Co-site Ru at the Σ11 symmetric tilt grain boundary with (113) boundary plane and [11̄0] tilt axis in fluorite CoSi₂, Co-site substitution at the site of greatest compression, GB area per solute 0.94 nm²; DFT (r2SCAN) (remark: not checked against measurements); segregation energy relative to a substitutional site in bulk CoSi₂ (negative = favorable segregation) -0.18 eV
an isolated pair of neutral F and As atoms, lowest electronic state found, classical scattering by the repulsive part of the potential, by centre-of-mass energy; scalar-relativistic CCSD(T) (remark: not checked against measurements; less sure, as one determinant describes the pair poorly); momentum-transport cross section for collisions at 3000 eV 0.331 Å²
noncentrosymmetric orthorhombic Pca2₁ polymorph of HfO₂, (111)-oriented film at -3% biaxial strain, lowest unconstrained polarization-switching path found for 32 formula units; HSE06 on r2SCAN+rVV10 geometries (remark: not checked against measurements; the path passes a structure below both polar states); energy barrier to polarisation reversal, ΔE_b 23.1 meV per formula unit
trigonal Ti₆O (P3̄1c), r2SCAN-optimized geometry; r2SCAN + Boltzmann transport with a constant mean free path (remark: this method missed its lab check; the bands' parts of the mean Hall coefficient nearly cancel, so unequal scattering could change even its sign); normal Hall coefficient at 295 K (low field along a, negative for n-type conduction) 6.90 ×10⁻¹⁰ m³/C; normal Hall coefficient at 295 K in a weak magnetic field parallel to c (negative for n-type conduction) -5.54 ×10⁻¹⁰ m³/C; ordinary Hall coefficient R_0 in the weak-field limit at 295 K, averaged over directions (negative for electron-like carriers) 2.76 ×10⁻¹⁰ m³/C